Crystal; Space group; Method; Volume [Å³ per atom]
Ti3Ta; Imm2; DFT (r2SCAN); 18